DFT results

[DFT (r2SCAN)] tetragonal Ag2PdF4 (I4/mmm): m* of holes parallel to the (001) plane = 2.9 m_0, m_h* along c = 6.6 m_0
[DFT (r2SCAN)] hexagonal YScIn (P6_3/mmc): unscreened Drude plasma energy = 2.78 eV, smallest eigenvalue of the unscreened plasma frequency tensor = 2.56 eV, lowest plasmon energy ħω_pl = 12.74 eV, plasmonic quality factor −ε_1/ε_2 at 633 nm = 0.06, solar absorptance at zero transmittance = 49 %, luminous transmittance T_lum for a 10 nm thin film = 33 %
[r2SCAN+U+rVV10] monoclinic MoF5 (C2/c): average QTAIM atomic volume of Mo = 9.0 Å3, average QTAIM atomic volume of F = 13.9 Å3
[r2SCAN+rVV10] tetragonal RbRh2BiSb (I4mm): E_f = -0.4 eV per atom